Compound & Symmetry & Case & Theory & Result \\
\hline
Rh$_{2}$NiAl$_{3}$ & P4/mmm & - & HSE12s & calculated band-gap energy 0.00 eV \\
Sc$_{3}$GeTe$_{2}$ & Fddd & (001) facet, d$_{slab}$ = 6.0 Å & DFT (PBEsol) & surface energy σ 1.45 J/m2 \\